Simulation summary

compound, space group, system, method, result
titanium vanadium silicide TiV2Si6, "C222, orthorhombic", "Nb atom occupying a vanadium lattice site, 1 in 8", r2SCAN+rVV10, density of states within about 0.4 eV of the Fermi level 0.339 states/eV per atom
Magnéli phase tetratitanium heptoxide, -, "vanadium atom occupying a Ti lattice site (site 4 of 4), 1 in 16", PBEsol, density of states within about 0.4 eV of the Fermi level 0.562 states/eV per atom; spin polarisation near the Fermi level 13.66 %; net spin moment of the cell 3.873 μB; largest spin moment on one atom 1.546 μB
barium nickel osmium oxide Ba2NiOsO6, "Fm-3m, cubic", "Y atom occupying a Ba lattice site, 1 in 8", vdW-DF-cx, density of states within about 0.4 eV of the Fermi level 0.523 states/eV per atom; spin polarisation near the Fermi level 26.11 %; net spin moment of the cell 15.62 μB; largest spin moment on one atom 1.568 μB
V-Ir-Co compound VIrCo, "P6_3/mmc, hexagonal", "Pt atom occupying a Co lattice site, 1 in 12", r2SCAN, density of states within about 0.4 eV of the Fermi level 0.712 states/eV per atom
YRu2CP, Cmcm, -, optPBE-vdW, density of states within about 0.4 eV of the Fermi level 0.387 states/eV per atom
MgPt5P, P4/mmm, "Se substituting for P, 1 in 4", r2SCAN, density of states within about 0.4 eV of the Fermi level 0.353 states/eV per atom
SrRuP, P4/nmm, "neutral P vacancy, 24-atom cell", r2SCAN+rVV10, density of states within about 0.4 eV of the Fermi level 0.624 states/eV per atom
TaSn3SSe7, "P3m1, trigonal", "Y atom occupying a Ta lattice site, 1 in 4", OFR2, density of states within about 0.4 eV of the Fermi level 0.155 states/eV per atom